{"formula": "adsorbate-free Rh(111)", "case": "C atom (bonded to 3 H and O) of intact adsorbed MeOH, surface coverage 1.01 nm⁻²", "xc": "r2SCAN on r2SCAN+rVV10 geometries", "ground-state QTAIM charge of C [e]": 0.40, "C Bader charge (core-hole state, incl. hole charge) [e]": -0.65, "screening electrons gained by the adsorbate with the core hole (Bader count, which overstates charge transfer)": 0.39}
{"formula": "e + MoClBr3 → Cl + MoBr3+ + 2e (dissociative ionization, gas phase)", "xc": "r2SCAN-D4//ωB97X-D3(BJ)", "remark": "not checked against measurements", "reaction threshold energy from thermochemistry at 0 K [eV]": 12.13}
{"formula": "α-Al2O3", "sg": "R-3c", "case": "P on O's site, in its lowest form at each charge", "xc": "DD-r2SCAN", "remark": "not checked against measurements", "lowest diagonal component of the elastic dipole tensor in its principal axes, for charge state +1 and a Fermi level at the valence band edge (positive if it swells the crystal) [eV]": 13.8, "P2 (principal elastic dipole components ordered P1 ≤ P2 ≤ P3, positive = expansive), q = +1, EF = E_VBM [eV]": 26.7, "largest principal elastic dipole component, q = +1, Fermi level referenced to and set at the VBM (positive sign for lattice dilation) [eV]": 41.9}
{"formula": "reaction IrH(PF3)(g) + e⁻ → IrH⁺(g) + PF3⁻(g) + e⁻", "xc": "r2SCAN-D4//ωB97X-D3(BJ)", "remark": "not checked against measurements; includes a large, rough spin-orbit shift", "reaction threshold energy from thermochemistry at 0 K [eV]": 11.52}
{"formula": "gas-phase reaction Hf(OMe)3(OiPr) → HfH(OMe)3 + Me2CO", "xc": "ωB97M-V//PBE0-D3(BJ)", "remark": "not checked against measurements; the saddle lies below the separated products", "enthalpy of activation, ΔH‡, at T = 298 K for one step [kJ/mol]": 176.6, "ΔG‡ (298 K, 1 bar), one step [kJ/mol]": 181, "ΔG‡ (500 K, 1 bar), one step [kJ/mol]": 181, "ΔG‡ (700 K, 1 bar), one step [kJ/mol]": 181}
{"formula": "amorphous 1:3:6 indium-gallium-zinc oxide", "case": "Zn atom (bonded to 4 O; 3.36 Å from the defect) at an O vacancy holding two H (charge 0; as two H on metals; the missing O was bonded to 1 Ga and 3 Zn; nearest metals Zn at 2.0 Å, Zn at 2.1 Å, Ga at 2.6 Å, Zn at 2.8 Å and Zn at 3.3 Å)", "xc": "HSE06 on r2SCAN geometries", "remark": "such values missed their lab check; a learned potential made the glass", "⁶⁷Zn quadrupole coupling constant (C_Q) [MHz]": -44.7}
{"formula": "beta-trisilicon tetranitride", "case": "substitutional silver on the silicon site, spin magnetic moments of 3 and 2 μB in charge states 0 and -1, respectively", "xc": "DD-r2SCAN", "remark": "such values missed their lab check", "relaxation energy in charge state 0, from the equilibrium geometry of charge state -1 [eV]": 0.63, "SHR in charge state 0, from the geometry of charge state -1": 8.4, "effective phonon frequency ħΩ for charge state 0 in the 0/-1 configuration coordinate diagram [meV]": 62, "relaxation energy in charge state -1, from the equilibrium geometry of charge state 0 [eV]": 0.73, "SHR in charge state -1, from the geometry of charge state 0": 9.0, "effective phonon frequency ħΩ for charge state -1 in the 0/-1 configuration coordinate diagram [meV]": 70}
{"formula": "non-crystalline InGaZnO4 formed by cooling at 270 kelvin per picosecond", "case": "O atom (bonded to 2 In and 1 Zn; 3.94 Å from the defect) at interstitial H (charge -1; as H on metal; nearest metals In at 1.8 Å, Zn at 2.1 Å, In at 2.8 Å, Ga at 3.1 Å and Zn at 3.3 Å)", "xc": "r2SCAN meta-GGA", "remark": "not checked against measurements; a learned potential made the glass; usually not the lowest form at this charge; includes a lasting rearrangement of the glass; without the cell's charged background, about 0.2 eV higher per unit of positive charge; with the core hole its sign may differ", "initial-state O 1s binding energy relative to the average for oxygen in the defect-free film [eV]": -0.73, "initial-state O 1s core-level shift (CLS) from the same atom's binding energy in the pristine structure [eV]": -0.06}
{"formula": "free-standing (110) slab of tetragonal (P42/nmc) Hf0.5Zr0.5O2 with 6 cation layers", "case": "indexed using lattice parameters 3.6, 3.6 and 5.2 Å, alternating planes of hafnium and zirconium, uptake of 4 H2O per 26 Å² cell on each face", "xc": "r2SCAN on r2SCAN+rVV10 geometries", "remark": "not checked against measurements", "relative energy ΔE taking the bulk m-phase (P21/c) and isolated H2O at 0 K as zero [meV per cation]": -178.0, "parent bulk phase energy with the monoclinic (P21/c) bulk set to zero [meV per cation]": 114.1}
{"formula": "c-boron monoarsenide", "case": "substitutional phosphorus on the boron site, neutral point defects, number density 1·10²⁰ cm⁻³", "xc": "r2SCAN + T-matrix and Boltzmann transport", "remark": "this method missed its lab check; rough, as its electronic state depends on the k-points", "lattice thermal conductivity at room temperature with defect scattering from the mass difference only [W/m·K]": 751, "lattice thermal conductivity at room temperature with defect scattering from force-constant changes only [W/m·K]": 99.2}
{"formula": "ligand-exchange pathway from MoI4 + AlH(CH3)2 to MoHI3 + Al(CH3)2I in the gas phase", "xc": "ωB97X-D3(BJ)", "newly formed Mo–H bond distance in product 1 [Å]": 1.65, "MBO of the newly formed Mo–H bond in product 1": 0.97, "Hirshfeld charge q(Mo) in the first product [e]": 0.36, "newly formed Al–I bond distance in product 2 [Å]": 2.47, "Mayer bond order between the newly bonded Al and I atoms in the second product": 1.13, "q_Hirshfeld(Al) in product 2 [e]": 0.53}
{"formula": "dititanium nitride", "sg": "P4_2/mnm, No. 136", "case": "V_N–C complex", "xc": "RPBE on rescaled r2SCAN geometries", "remark": "not checked against measurements; the lowest interstitial has a host atom off its site, which may take a high barrier to reach; in the undisturbed crystal it would dissolve less, bind to vacancies much more strongly and perhaps move faster", "log10 of the vacancy concentration per host atom required to trap 50% of the C at 100 °C": -25.9, "log10 of the vacancy concentration per host atom required to trap 50% of the C at 400 °C": -14.1, "log10 of the vacancy concentration per host atom required to trap 50% of the C at 800 °C": -8.6}
{"formula": "magnesium monoxide", "sg": "Fm-3m, No. 225", "case": "substitutional hafnium on the magnesium site, lowest-energy configuration for each charge state", "xc": "HSE06 hybrid DFT", "remark": "the supercell may bias an open shell's anisotropy; a charge isn't stable at this strain; not checked against measurements", "change in defect formation energy at +2% biaxial strain in the (001) plane, most favorable orientation, charge state 0 [meV]": -269}
{"formula": "gaseous SiEtCl2", "case": "name: dichloro(ethyl)silicon", "xc": "ωB97M-V without VV10//ωB97X-D3(BJ)", "remark": "not checked against measurements", "isotropic static electronic polarizability [Å3]": 12.2}
{"formula": "Ru(PF2)2(PF3)(a) → Ru(PF2)2(a) + PF3(a) on the ruthenium (0001) surface", "xc": "harmonic transition-state theory on r2SCAN+rVV10//rev-vdW-DF2", "remark": "the same calculation in rev-vdW-DF2 missed its lab check on barriers; a ligand is bound by another atom than usual", "log10 of the forward rate constant in s⁻¹ at 200 °C": 7.2, "log10 of the forward rate constant in s⁻¹ at 300 °C": 8.2, "log10 of the forward rate constant in s⁻¹ at 400 °C": 8.9}
{"formula": "the reaction CH3N(C)CH2CNCH2* → CH3N(C)CH2CNCH* + H* on Co(0001)", "xc": "RPBE//rev-vdW-DF2", "remark": "not checked against measurements", "reaction energy with each species adsorbed separately [eV]": 0.01}
{"formula": "disordered RuO2 layer on Ru(0001), with 3.8 OH per nm² (a model of ruthenium's native oxide)", "case": "inhibitor layer of (dimethylamino)trimethylsilane (bound by SiMe3(NMe2) + H* → SiC3H9* + C2H7N), lateral cell area: 1.57 nm²", "xc": "rev-vdW-DF2//r2SCAN+rVV10", "remark": "r2SCAN+rVV10 missed its lab check on layers' densities and losses; its electronic state is in doubt; one patch of a glass that a learned potential made", "reaction energy per newly adsorbed molecule as the surface density rises from 0 to 0.6 molecules/nm² [eV]": -0.94, "reaction energy per newly adsorbed molecule as the surface density rises from 0.6 to 1.3 molecules/nm² [eV]": -0.96, "reaction energy per newly adsorbed molecule as the surface density rises from 1.3 to 1.9 molecules/nm² [eV]": -0.88, "reaction energy per newly adsorbed molecule as the surface density rises from 1.9 to 2.5 molecules/nm² [eV]": -0.46, "reaction energy per newly adsorbed molecule as the surface density rises from 2.5 to 3.2 molecules/nm² [eV]": 0.93}
{"formula": "clean molybdenum (110) surface", "case": "inhibitor layer of butanal (bound by butanal → C4H7O* + ½ H2), lateral cell area: 1.54 nm²", "xc": "optB88-vdW//r2SCAN+rVV10", "remark": "r2SCAN+rVV10 missed its lab check on layers' densities and losses", "reaction energy per newly adsorbed molecule as the surface density rises from 4.6 to 5.2 molecules/nm² [eV]": -0.96, "reaction energy per newly adsorbed molecule as the surface density rises from 5.2 to 5.9 molecules/nm² [eV]": -0.38, "reaction energy per newly adsorbed molecule as the surface density rises from 5.9 to 6.5 molecules/nm² [eV]": 0.15}
{"formula": "amorphous 2:1:1 indium-gallium-zinc oxide", "case": "In atom (bonded to 6 O at 2.05 to 2.56 Å), quenched sample no. 2, free of defects", "xc": "r2SCAN meta-GGA", "remark": "such values missed their lab check, which had only other elements; a learned potential made the glass", "¹¹⁵In quadrupole coupling C_Q (eQV_zz/h) [MHz]": 274, "ηQ": 0.64}
{"formula": "wurtzite gallium mononitride", "case": "substitutional germanium on the gallium site adjacent to a gallium vacancy, charge -1, spin 1/2, about Cs symmetry, nucleus: N with 3 Ga at 1.92 Å, with the most spin", "xc": "PBEsol on HSE06 geometries", "¹⁴N Fermi contact hyperfine constant [MHz]": 23.6, "axial part b of the ¹⁴N hyperfine interaction (A∥ = a_iso + 2b) [MHz]": 27.5, "¹⁴N quadrupole coupling constant e²qQ/h [MHz]": 2.03, "net spin within the atom's Voronoi cell [electrons]": 0.602}
{"formula": "V_O in a TaN(001)/a-Al2O3/TaN(001) stack", "case": "N = 8.0×10¹³ cm⁻², a-Al2O3 site coordinated to 4 Al, 3.9 Å from the electrode's outermost plane at interface 1", "xc": "HSE06 hybrid DFT", "remark": "one site in one model; includes another atom's leaving its site; includes a wider rearrangement of the stack; only its sign was checked against measurements", "ΔΦe, positive for increasing effective work function [eV]": -0.05}
{"formula": "MFM capacitor at 0 V (ferroelectric: tetragonal P4mm PbTiO3 (001), both electrodes: Pt (001))", "case": "17 cation planes thick, ending in PbO, fcc Pt strained to fit the film, single domain, with Ba in place of all the outermost cations at its top interface, polarized away from the top interface, at the interface that the polarization points toward", "xc": "r2SCAN+rVV10", "remark": "not checked against measurements; an interface reacted", "number of contacts from film Pb to electrode Pt, normalized by interface area [per nm²]": 6.6, "min. contact length (film Pb to electrode Pt) [Å]": 2.66, "mean contact distance between the film's lead and the electrode's platinum atoms [Å]": 2.66}
{"formula": "gas-phase reaction W(tBu)F5 → WF5 + tBu", "xc": "PBE0-D3(BJ)", "d(W-C) to the leaving ligand in the reactant [Å]": 2.162, "cumulative Wiberg-Mayer bond order of the leaving ligand to the remaining fragment": 0.80, "compliance-based force constant of the bond that breaks [N/m]": 229, "sum of Bader atomic charges over the leaving ligand in the reactant [e]": -0.10, "electronic dissociation energy to unrelaxed fragments [kJ/mol]": 279}
{"formula": "diamond (carbon)", "case": "divacancy, lowest-energy configuration for each charge state", "xc": "r2SCAN meta-GGA", "lowest diagonal component of the elastic dipole tensor in its principal axes, for charge state -2 and a Fermi level at the valence band edge (positive if it swells the crystal) [eV]": -3.3, "P2 (principal elastic dipole components ordered P1 ≤ P2 ≤ P3, positive = expansive), q = -2, EF = E_VBM [eV]": 1.2, "largest principal elastic dipole component, q = -2, Fermi level referenced to and set at the VBM (positive sign for lattice dilation) [eV]": 1.2}
{"formula": "amorphous In-Ga-Zn oxide (In:Ga:Zn = 2:1:2)", "case": "O atom (bonded to 3 In; 3.28 Å from the defect) at an O vacancy (charge +2; the missing O was bonded to 3 In and 1 Zn; nearest metals In at 2.1 Å, Zn at 2.1 Å, In at 2.3 Å, In at 2.7 Å and In at 3.3 Å)", "xc": "r2SCAN meta-GGA", "remark": "not checked against measurements; a learned potential made the glass; without the cell's charged background, about 0.2 eV higher per unit of positive charge; with the core hole its sign may differ", "initial-state O 1s binding energy relative to the average for oxygen in the defect-free film [eV]": -0.01, "initial-state O 1s core-level shift (CLS) from the same atom's binding energy in the pristine structure [eV]": 0.06}
{"formula": "Al8Mo3", "sg": "C2/m", "case": "Al on Mo's site, the 4i Mo site, cell with β = 101°", "xc": "PBEsol + dilute-defect thermodynamics", "remark": "not checked against measurements", "effective energy of formation of the defect at low temperature, stoichiometric crystal [eV]": 1.71}
{"formula": "RuH2* → RuH* + H* on the Al-terminated RuAl(100) surface", "xc": "harmonic transition-state theory on optB88-vdW//rev-vdW-DF2", "remark": "the same calculation in rev-vdW-DF2 missed its lab check on barriers", "log10 of the forward rate constant in s⁻¹ at 200 °C": 2.0, "log10 of the forward rate constant in s⁻¹ at 300 °C": 4.1, "log10 of the forward rate constant in s⁻¹ at 400 °C": 5.6, "log10 of the backward rate constant in site⁻¹ s⁻¹ at 300 °C and unit coverages": 9.9}
{"formula": "amorphous indium gallium oxide with an atomic In:Ga ratio of 1:2", "case": "O atom (neighbours Ga at 1.84 Å (which has 5 O), Ga at 1.90 Å (4 O), In at 2.23 Å (3 O); 3.61 Å from the defect) at an O vacancy holding one H (charge 0; as H on metal; the missing O was bonded to 1 In and 3 Ga; nearest metals Ga at 2.1 Å, In at 2.1 Å, Ga at 2.3 Å, Ga at 2.4 Å and Ga at 3.3 Å)", "xc": "r2SCAN meta-GGA", "remark": "a learned potential made the glass; this form is never the stable one in HSE06", "s-orbital spin population in the atom's PAW sphere [electrons]": 0.008, "p-orbital spin population in the atom's PAW sphere [electrons]": 0.042}
{"formula": "an O vacancy with added F near the interface of amorphous Al2O3 on bixbyite In2O3(001)", "case": "0.1 Å into the amorphous Al2O3 from interface 1", "xc": "r2SCAN meta-GGA", "remark": "one site in one model; a nearby site is lower; a lower state of another sort isn't counted; a lower structure may be missing; not checked against measurements", "binding energy (positive if bound) relative to interstitial F 5.2 Å into the amorphous Al2O3 (Fermi level at the VBM of bixbyite In2O3) [eV]": 1.60, "binding energy (positive if bound) relative to interstitial F 5.2 Å into the amorphous Al2O3 (Fermi level at mid-gap of bixbyite In2O3) [eV]": 1.60, "binding energy (positive if bound) relative to interstitial F 5.2 Å into the amorphous Al2O3 (Fermi level at the CBM of bixbyite In2O3) [eV]": 1.60}
{"formula": "the gas-phase dissociative electron attachment e⁻ + CdI2 → CdI + I⁻", "xc": "ωB97M-V//ωB97X-D3(BJ)", "remark": "not checked against measurements", "reaction threshold energy from thermochemistry at 0 K [eV]": -0.05}
{"formula": "amorphous In-Zn oxide (In:Zn = 1:3)", "case": "O atom (bonded to 2 In and 2 Zn; 3.47 Å from the defect) at an O vacancy holding one H (charge +1; as H on metal; the missing O was bonded to 1 In and 3 Zn; nearest metals Zn at 1.7 Å, In at 2.1 Å, Zn at 2.2 Å, Zn at 2.5 Å and Zn at 3.1 Å)", "xc": "HSE06 on r2SCAN geometries", "remark": "such values missed their lab check; a learned potential made the glass", "oxygen-17 quadrupolar coupling C_Q [MHz]": -2.06}
{"formula": "gas-phase oxidative addition Ir(C2H4)Cp + CH3OH → IrH(C2H4)(CH3O)Cp", "xc": "r2SCAN-D4//ωB97X-D3(BJ)", "remark": "the same calculation in ωB97M-V missed its lab check on activation energies", "activation enthalpy ΔH‡ at 298 K for the singlet pathway from isolated reactants [kJ/mol]": -32.1}